The reaction Si-C + H2S → Si-SH + H-C of one molecule with one Si-C bond in hydrogenated amorphous silicon carbonitride (SiCN:H) with 39% H (modelled as Si36N22C28H54) (at one 1.9 Å bond picked as typical, with the attacked Si bonded to 1 N and 3 C, and the leaving C to 1 H and 3 Si at angles of 104°, 110° and 121° to the bond) was studied in r2SCAN+rVV10 (remark: this method missed its lab check on reaction energies; the glass is a bond-switching model), where its reaction Gibbs energy at 25 °C and 1 bar partial pressure of each gas equals 2.67 eV, its reaction Gibbs energy at 400 °C and 1 bar partial pressure of each gas equals 3.30 eV and its reaction Gibbs energy at 900 °C and 1 bar partial pressure of each gas equals 4.11 eV.